{"formula": "monoclinic Cs2Li3I5", "sg": "C2/m", "case": "at 4 GPa", "xc": "r2SCAN meta-GGA", "static relative permittivity": 7}
{"formula": "Rh2Zr3Cd", "sg": "Fmmm", "xc": "PET-MAD-S 1.6 (machine-learned potential)", "remark": "doubtful: it relaxed to a cell whose proportions differ from the given one's by over 8%", "lowest ω_opt(Γ) (< 0 if imaginary) [1/cm]": -91.90}